First-principles data

SiC (space group P63mc), interstitial O at the Si core of the basal 90° Shockley partial, 4H polytype, Burgers vector 1/3⟨1-100⟩, line along ⟨11-20⟩, glide plane (0001), core structure: glide set, with the double-period reconstruction, one defect per 12.3 Å of line by HSE06 on r2SCAN geometries (remark: the same calculation in r2SCAN missed its lab check in Si) => defect–dislocation binding energy at EF = EV + 0.6 eV, positive for attraction 4.08 eV, defect–dislocation binding energy at EF = EV + 2.91 eV, positive for attraction 2.49 eV
cubic GaP (space group F-43m, no. 216), Mg on Ga's site at the Ga core of the Lomer edge dislocation, Burgers vector 1/2⟨110⟩, line along ⟨110⟩, glide plane (001), core structure: 5/7 ring, one defect per 15.4 Å of line by dielectric-dependent r2SCAN hybrid on r2SCAN geometries (remark: the same calculation in r2SCAN missed its lab check in Si; includes the potential of a charged line, which depends on the cell; the crystal between the cell's cores is strongly sheared) => Eb to the dislocation (q = -1, Eb > 0 attractive) 0.49 eV
cubic Si (space group Fd-3m, no. 227), Zr on Si's site at the 90° Shockley partial, Burgers vector 1/6⟨112⟩, line along ⟨110⟩, glide plane (111), core structure: glide set, with the double-period reconstruction, one defect per 15.4 Å of line by r2SCAN (remark: this method missed its lab check) => defect–dislocation binding energy at EF = EV + 0.07 eV, positive for attraction 1.49 eV, defect–dislocation binding energy at EF = EV + 0.59 eV, positive for attraction 1.49 eV
cubic GaAs (space group F-43m, no. 216), P on Ga's site at the Ga core of the 30° Shockley partial, Burgers vector 1/6⟨112⟩, line along ⟨110⟩, glide plane (111), core structure: glide set, with its core atoms paired along the line, one defect per 16.0 Å of line by HSE06 on r2SCAN geometries (remark: the same calculation in r2SCAN missed its lab check in Si) => Eb to the dislocation (q = 0, Eb > 0 attractive) 1.44 eV